| crystal | method | remark | exchange rate per path for step descent at 25 °C [s⁻¹] | exchange rate per path for step descent at 100 °C [s⁻¹] |
|---|---|---|---|---|
| a single Nb adatom at a B step (with a triangular microfacet) of Pd(111) | transition-state theory on PBEsol | the same calculation in r2SCAN+rVV10 missed its lab check on barriers; the adatom is metastable, as it's lower once it enters or rearranges the surface; the program warned about an electronic state; the prefactor is assumed, and may be tenfold off | 8.6e+10 | 1.9e+11 |